tetragonal FeCo2Rh (space group I-4m2, #119)
functional: SevenNet-l3i5 (machine-learned potential)
lowest zone-center optical phonon frequency (negative if imaginary): 73.52 1/cm

monoclinic Cd5Zn3S7Te (space group Cm, #8)
functional: PET-OMat-S (machine-learned potential)
lowest zone-center optical phonon frequency (negative if imaginary): 37.57 1/cm

rhombohedral Sc2In2C (space group R-3m, #166)
functional: PET-OMAD-S (machine-learned potential)
lowest zone-center optical phonon frequency (negative if imaginary): 21.71 1/cm

tetragonal MgTi2Pt9 (space group P4/mmm, #123)
functional: EAM (force field)
lowest zone-center optical phonon frequency (negative if imaginary): 45.83 1/cm

orthorhombic K2PdS2 (space group Cmc21, #36)
functional: PET-OMAD-S (machine-learned potential)
lowest zone-center optical phonon frequency (negative if imaginary): 24.41 1/cm

Ga4Sb3N (space group Pm-3m)
functional: PBEsol
lowest zone-center optical phonon frequency (negative if imaginary): -276.6 1/cm

tetragonal FePt12In3 (space group P4/mmm, #123)
functional: MACE-MPA-0 (machine-learned potential)
lowest zone-center optical phonon frequency (negative if imaginary): 39.67 1/cm

LuFe2CoC (space group P4/mmm)
functional: PBEsol
lowest zone-center optical phonon frequency (negative if imaginary): 139.9 1/cm

LaCuGe (space group P-6m2)
functional: PBEsol
lowest zone-center optical phonon frequency (negative if imaginary): 101.8 1/cm

orthorhombic AuGaSe2 (space group Ibam, #72)
functional: PET-OMat-S+D3(BJ) (machine-learned potential)
lowest zone-center optical phonon frequency (negative if imaginary): -45.96 1/cm

orthorhombic Ta11W (space group Cmmm, #65)
functional: EAM (force field)
lowest zone-center optical phonon frequency (negative if imaginary): 70.09 1/cm

tetragonal YRhP (space group I41md, #109)
functional: PBEsol
lowest zone-center optical phonon frequency (negative if imaginary): 111.9 1/cm

rhombohedral Ta6Pd7 (space group R-3m, #166)
functional: EAM (force field)
lowest zone-center optical phonon frequency (negative if imaginary): 46.55 1/cm

tetragonal Fe3Co4Ga (space group P4/mmm, #123)
functional: PET-OMat-S (machine-learned potential)
lowest zone-center optical phonon frequency (negative if imaginary): 141.2 1/cm

monoclinic C3H6N6O5 (space group P21/c, #14), pressurized to 6 GPa
functional: rVV10
lowest zone-center optical phonon frequency (negative if imaginary): -127.2 1/cm

Ni2Cu4SnBi7 (space group Pm)
functional: MACE-MPA-0 (machine-learned potential)
lowest zone-center optical phonon frequency (negative if imaginary): 32.66 1/cm

rhombohedral Ir3RuS8 (space group R-3, #148)
functional: SevenNet-0 (machine-learned potential)
lowest zone-center optical phonon frequency (negative if imaginary): 53.02 1/cm

C6H6N2O2Te (space group P-1), at 1.5 GPa
functional: rVV10
lowest zone-center optical phonon frequency (negative if imaginary): 40.39 1/cm

MgHfPtZn (space group P42/mmc)
functional: HSE06
lowest zone-center optical phonon frequency (negative if imaginary): 24.29 1/cm

orthorhombic RuIrCo6 (space group Pmm2, #25)
functional: MACE-MPA-0 (machine-learned potential)
lowest zone-center optical phonon frequency (negative if imaginary): 97.85 1/cm

monoclinic MnCoPtAu6 (space group Cm, #8)
functional: SevenNet-0 (machine-learned potential)
lowest zone-center optical phonon frequency (negative if imaginary): 27.12 1/cm

monoclinic Hf2ZrWNi2Si6 (space group Cm, #8)
functional: SevenNet-0 (machine-learned potential)
lowest zone-center optical phonon frequency (negative if imaginary): -32.91 1/cm

orthorhombic Rb4Mg2SnSi (space group Amm2, #38)
functional: PET-OMat-S (machine-learned potential)
lowest zone-center optical phonon frequency (negative if imaginary): 40.85 1/cm

orthorhombic C3H5N3O8 (space group Cmc21, #36), pressurized to 4 GPa
functional: r2SCAN+D3(BJ)
lowest zone-center optical phonon frequency (negative if imaginary): 38.37 1/cm